DFT results

[PBEsol ΔSCF on r2SCAN+rVV10 geometries] clean (100)-oriented MgO surface, surface Mg atom (bonded to 5 O, and to O of the adsorbate; 0.1 Å above the adsorbate-free surface's top heavy atom; one of 2 alike) beside reacted HCOOH (split into CHO2 (on Mg) and H (on O)), areal coverage of 0.71 per square nanometer (remark: other products may be lower): binding energy offset of the magnesium 2p3/2 photoemission peak from the substrate's own peak = 0.70 eV